DFT results

When Cs2CaF4 [I4/mmm] is calculated with HSE, the theoretical energy band gap is 8.19 eV.